Simulation summary

Task: estimate the transition-state theory on rev-vdW-DF2//r2SCAN+rVV10 (no better than guessing on published processes) result for the initial uptake of trichloro(cyclopentadienyl)hafnium after the inhibitor bis(dimethylamino)dimethylsilane (100 Pa; a layer with a one-molecule gap in each cell wherever it stays) on bare W(110) versus amorphous Si3N4 with surface densities of 4.3 nm⁻² NH2 and 4.3 nm⁻² NH (10 Pa precursor partial pressure) (remark: this method missed its lab check on sticking probabilities; first steps on ideal surfaces, not a film's selectivity; one patch of a glass that a learned potential made; the slab has a lower form; this approach missed its lab check on selectivity; uptake on W(110) may be too high).
Answer: log10[uptake rate on W(110) / uptake rate on Si3N4] at 150 °C 2.1, log10[uptake rate on W(110) / uptake rate on Si3N4] at 250 °C 3.0 and log10[uptake rate on W(110) / uptake rate on Si3N4] at 350 °C 3.7